Simulation summary

crystal; case; theory; remark; result
single H atom on free-standing single-layer 1H-MoS₂ with a monovacancy in the upper S plane; where it lands from above; r2SCAN+rVV10; -; "highest harmonic wavenumber of the guest with the sheet frozen 1106 1/cm; 2nd highest harmonic wavenumber of the guest with the sheet frozen 939 1/cm; harmonic wavenumber ν̃ of the 3rd highest guest mode (rigid sheet) 416 1/cm"
amorphous InGaZnO4 with 6.9 OH per nm²; band of the scissor of CH2 bonded to C and O (3 modes per cell) at the reacting site after the step O-H* + Si(OEt)4 → O-Si(OEt)3* + EtOH, 1.2 nm² cell; r2SCAN+rVV10; "not checked against measurements; one small patch, and a learned potential made the glass; the product may have lower forms"; infrared intensity per cell for polarization perpendicular to the surface 3.0 km/mol
7 at.% F-doped silica glass (SiOF) modeled as Si₃₆F₈O₆₈; reaction Si-O + HBr → Si-Br + H-O of one molecule with one Si-O bond, for the bond with the lowest-energy transition state found; rev-vdW-DF2 on r2SCAN+rVV10 geometries; "barely checked against measurements; the glass is a bond-switching model; probably about 0.2 eV too low, to judge by coupled cluster on molecules"; activation energy relative to the molecule's lowest-energy state next to the bond 1.22 eV
gaseous InMe2(PH3); name: dimethyl(phosphine)indium; G0W0@ωB97X-D3(BJ)//ωB97X-D3(BJ); not checked against measurements; "BE of occupied level 7 (levels counted from the highest, degeneracies grouped) 13.2 eV; BE of occupied level 8 (levels counted from the highest, degeneracies grouped) 13.3 eV; BE of occupied level 9 (levels counted from the highest, degeneracies grouped) 13.3 eV; BE of occupied level 10 (levels counted from the highest, degeneracies grouped) 14.7 eV; BE of occupied level 11 (levels counted from the highest, degeneracies grouped) 21.0 eV; BE of occupied level 12 (levels counted from the highest, degeneracies grouped) 21.8 eV"